{"formula": "BaMgZn2Al2", "sg": "No. 164", "xc": "DFT (r2SCAN)", "energy of formation [eV/atom]": -0.2}
{"formula": "Rb4GeBr6", "sg": "No. 167", "xc": "r2SCAN+rVV10", "electron density of states mass [m_e]": 3.9, "effective density of conduction states at 300 K [per cm³]": 1.9e+20, "distance to the next conduction band [eV]": 0.00, "hole mass [m_e]": 4.7, "hole density of states mass [m_e]": 5.7, "effective density of valence states at 300 K [per cm³]": 3.4e+20}
{"formula": "KAlWO5", "sg": "No. 15", "xc": "DFT (r2SCAN)", "volume [Å³/atom]": 13}
{"formula": "Ti3In5", "sg": "No. 47", "xc": "DFT (r2SCAN)", "volume [Å³/atom]": 20}
{"formula": "K2PbI2F2", "sg": "No. 139", "xc": "r2SCAN+rVV10 shifted to the HSE06 gap", "refractive index at 589 nm (across c)": 1.84, "refractive index at 589 nm (along c)": 2.20}
{"formula": "LiAc2TaS6", "sg": "No. 148", "xc": "r2SCAN shifted to the HSE06 gap", "refractive index at long wavelengths": 2.83, "electronic permittivity": 8.04, "refractive index at 589 nm": 3.63, "birefringence at long wavelengths": 0.039, "birefringence at 589 nm": 0.543, "onset of direct absorption at 1 per μm [eV]": 1.92}
{"formula": "Mg3Ni2Ir3B", "sg": "No. 189", "xc": "DFT (r2SCAN)", "interband ε2 (3 eV)": 12, "interband ε2 (5 eV)": 8.4}
{"formula": "Cs2LiRhI6", "sg": "No. 164", "xc": "r2SCAN+rVV10", "volume [Å³/atom]": 38}
{"formula": "SrTiV2O8", "sg": "No. 12", "xc": "r2SCAN with spin–orbit coupling", "valence spin splitting [meV]": 0.00, "valence spin splitting coefficient α [eV Å]": 0.00, "conduction spin splitting [meV]": 0.00, "conduction spin splitting coefficient α [eV Å]": 0.00}
{"formula": "Co2P", "sg": "No. 6", "xc": "DFT (r2SCAN)", "remark": "metallic, and in good metals electrons carry most of the heat", "bulk over shear modulus": 2.21, "longitudinal sound speed [km/s]": 6.79, "transverse sound speed [km/s]": 3.61, "mean sound speed [km/s]": 4.03, "Debye temperature [K]": 547, "minimum lattice thermal conductivity [W/(m K)]": 1.6}
{"formula": "SrFeCmHfO6", "sg": "No. 216", "xc": "r2SCAN+U", "sizes of spin moments (with spin-orbit coupling, Fe) [μB]": 3.99, "sizes of spin moments (with spin-orbit coupling, Cm) [μB]": 6.60}
{"formula": "CaEuP2O7", "sg": "P-1", "xc": "DFT (r2SCAN)", "quadrupole coupling size (Eu) [MHz]": 224, "highest NQR line (Eu) [MHz]": 61.0}
{"formula": "RbFe(SeO4)2", "sg": "P321", "xc": "r2SCAN+U", "electrons per atom (filled shells, Rb 4p)": 6.0, "band centre from the valence band top (filled shells, Rb 4p) [eV]": -7.77, "electrons per atom (filled shells, Fe 3d)": 5.6, "band centre from the valence band top (filled shells, Fe 3d) [eV]": -5.98, "electrons per atom (filled shells, Se 4p)": 1.4, "band centre from the valence band top (filled shells, Se 4p) [eV]": -5.32}
{"formula": "LaAl3", "sg": "No. 194", "xc": "DFT (r2SCAN)", "volume [Å³/atom]": 21}
{"formula": "CaMgIn3", "sg": "No. 119", "xc": "DFT (r2SCAN)", "quadrupole coupling size (Mg) [MHz]": 4.45, "highest NQR line (Mg) [MHz]": 1.33}
{"formula": "C12H24CaCl2N6O7", "sg": "No. 5", "xc": "hybrid DFT (HSE06)", "calculated least direct gap [eV]": 5.85, "calculated band gap with spin-orbit coupling [eV]": 5.80}
{"formula": "Ce2H2IBr3", "sg": "No. 156", "xc": "r2SCAN+rVV10 shifted to the HSE06 gap", "onset of direct absorption at 1 per μm [eV]": 4.25, "calculated onset above band gap [eV]": 0.19, "onset of direct absorption at 10 per μm [eV]": 6.65, "direct absorption at 589 nm [per μm]": 0.00, "efficiency of an ideal solar cell 0.5 μm thick by direct absorption [%]": 0.0}
{"formula": "CaCr2O4", "sg": "No. 62", "xc": "r2SCAN+U", "electrons per atom (filled shells, Cr 3d)": 4.1, "band centre from the valence band top (filled shells, Cr 3d) [eV]": -2.24, "electrons per atom (filled shells, O 2p)": 5.1, "band centre from the valence band top (filled shells, O 2p) [eV]": -3.45}
{"formula": "YPt2Al4", "sg": "No. 62", "xc": "DFT (r2SCAN)", "nearest neighbours (Pt–Al) [Å]": 2.52, "nearest neighbours (Y–Al) [Å]": 2.99}
{"formula": "La2InN3", "sg": "No. 15", "xc": "DFT (r2SCAN)", "elastic constant (C11) [GPa]": 112, "elastic constant (C12) [GPa]": 75.5, "elastic constant (C13) [GPa]": 64.3, "elastic constant (C22) [GPa]": 218, "elastic constant (C23) [GPa]": 66.9, "elastic constant (C33) [GPa]": 148}
{"formula": "Ba2AlSbAs", "sg": "P21/m", "xc": "hybrid DFT (HSE06)", "calculated band gap [eV]": 0.0}
{"formula": "Ba3V4S13", "sg": "No. 15", "xc": "r2SCAN+rVV10 shifted to the HSE06 gap", "calculated onset above band gap [eV]": 0.11, "onset of direct absorption at 10 per μm [eV]": 2.43, "direct absorption at 589 nm [per μm]": 6.3, "efficiency of an ideal solar cell 0.5 μm thick by direct absorption [%]": 21.5}
{"formula": "V6RhIr", "sg": "No. 200", "xc": "DFT (r2SCAN)", "volume [Å³/atom]": 13}
{"formula": "LaTa7O19", "sg": "No. 188", "xc": "r2SCAN shifted to the HSE06 gap", "onset of direct absorption at 1 per μm [eV]": 4.99, "calculated onset above band gap [eV]": 0.27, "onset of direct absorption at 10 per μm [eV]": 5.24, "direct absorption at 589 nm [per μm]": 0.00, "efficiency of an ideal solar cell 0.5 μm thick by direct absorption [%]": 0.0}
{"formula": "Pb5S2I6", "sg": "C2/m", "xc": "r2SCAN+rVV10", "mean electron mass [m_e]": 0.48}
{"formula": "MgZrPtGa", "sg": "F-43m", "xc": "DFT (r2SCAN)", "elastic constant (C11) [GPa]": 144, "elastic constant (C12) [GPa]": 117, "elastic constant (C44) [GPa]": 58.9}
{"formula": "Ba2Ir2In", "sg": "No. 15", "xc": "DFT (r2SCAN)", "remark": "metallic, and in good metals electrons carry most of the heat", "bulk over shear modulus": 2.39, "longitudinal sound speed [km/s]": 3.17, "transverse sound speed [km/s]": 1.65, "mean sound speed [km/s]": 1.84, "Debye temperature [K]": 182, "minimum lattice thermal conductivity [W/(m K)]": 0.40}
{"formula": "NpSi", "sg": "No. 62", "xc": "DFT (r2SCAN)", "colour CIELAB (L*)": 73, "colour CIELAB (a*)": 0.00, "colour CIELAB (b*)": 0.00, "colour CIELAB (C*)": 1}
{"formula": "GdCrS3", "sg": "No. 62", "xc": "DFT (r2SCAN)", "hole mass (along b) [m_e]": 0.35, "hole mass (along a) [m_e]": 0.50, "hole mass (along c) [m_e]": 2.7}
{"formula": "Mn2GeO4", "sg": "No. 55", "xc": "DFT (r2SCAN)", "mean spins with what they induce (Mn) [μB]": 4.92}
{"formula": "TiV3Ru4", "sg": "Pmmm", "xc": "r2SCAN with spin–orbit coupling", "orbital moments (spins along b, Ti) [μB]": -0.004, "orbital moments (spins along a, Ti) [μB]": -0.002}
{"formula": "ScFeRu", "sg": "No. 74", "xc": "DFT (r2SCAN)", "interband ε2 (3 eV)": 16, "interband ε2 (5 eV)": 8.1}